First-principles data

| Compound | System | Method | Remark | Result |
|---|---|---|---|---|
| α-cristobalite SiO2(101) (4.9 single silanols/nm²) | ordered monolayer of the aminosilane C10H12F5NSi (O-H* + R-SiMe2(NMe2) → O-SiMe2R* + HNMe2, R = pentafluorophenyl), 2.45 molecules/nm², 2 per cell | optB88-vdW on rev-vdW-DF2 geometries | not checked against measurements | per-molecule reaction energy ΔE_r (from the uncoated surface and gaseous reactant, ΔE_r < 0 favorable) -1.27 eV |
| InGaZnO4 in the amorphous state | In atom (bonded to 5 O; 3.91 Å from the defect) at interstitial H (charge -1; as a hydroxyl; nearest metals Zn at 2.2 Å, Ga at 2.2 Å, Ga at 2.6 Å, Zn at 2.8 Å and In at 3.1 Å) | DFT-r2SCAN | such values missed their lab check, which had only other elements; a learned potential made the glass; metals trap two of the electrons, and in HSE06 such forms are almost never as stable as charge +1; includes a lasting rearrangement of the glass | ¹¹⁵In C_Q -195 MHz; EFG asymmetry parameter η 0.51 |
| otherwise H-covered Si(001)-2×1 | reaction PH2C(CH3)3(g) → PHC(CH3)3* + H* (dissociative adsorption) at neighbouring atoms of two dimers in one row (bare Si and bare Si), 2.36 nm² cell | HSE06-D3(BJ)//r2SCAN+rVV10 | r2SCAN+rVV10 missed its lab check on barriers | E_a from the adsorbed state 0.22 eV; TS energy vs. separated reactants -1.54 eV; activation energy of the reverse reaction 1.30 eV |
| aqueous cleavage of the Si-O bond of Si(CH=CH2)(OH)2-OSiH3 (a cluster model of a low-k film or a silane's monolayer) by H3PO4 | 3 extra explicit H2O, [etchant] = 1 M, associative pathway | ωB97M-V/SMD//B3LYP-D4 | this method missed its lab check; the change with temperature is unreliable | overall free-energy barrier ΔG‡ (80 °C, largest climb from the reactants or any earlier minimum) 98.0 kJ/mol; log10 of the pseudo-first-order Eyring rate constant per bond in s⁻¹ at 80 °C and 1 mol/L etchant -1.6; overall free-energy barrier ΔG‡ (160 °C, largest climb from the reactants or any earlier minimum) 116.9 kJ/mol; log10 of the pseudo-first-order Eyring rate constant per bond in s⁻¹ at 160 °C and 1 mol/L etchant -1.1 |